Computed values

crystal & symmetry & method & remark & result \\
\hline
CaTa2O6 & P4/mmm & DFT-LDA & without LO-TO splitting & highest optical phonon frequency at Γ 935 1/cm \\
tetragonal ordered Ga0.5Al0.5N & No. 123 & rMS-RPBEl & - & mean atomic volume 9.0 Å³/atom \\
cubic CaCu4Tl & No. 216 & PBEsol+D3(BJ) & - & density of states within about 0.2 eV of the Fermi energy 0.461 states/eV per atom \\
orthorhombic Ba2Cd2Cu4ZnHg & No. 21 & PET-MAD-S 1.6 (machine-learned potential) & - & ΔE_f -0.12 eV atom⁻¹ \\